Computed values

Cu (111), bare, reaction Ta(NtBu)(NMe2)3 → C10H26N4Ta* + H* (by C-H scission; Ta(NtBu)(NMe2)3 = (tert-butylimido)tris(dimethylamido)tantalum) at a full inhibitor layer of aniline (bound by aniline → C6H6N* + ½ H2; 5.4 per nm²), less one molecule per cell,, 1.48 nm² cell, gas at 10 Pa; transition-state theory on optB88-vdW//r²SCAN+rVV10 (remark: not checked against measurements; a product has no bond to the surface, and might desorb; with estimated vibrations); log10(k_−1/s⁻¹) for the reverse step at 250 °C: 3.1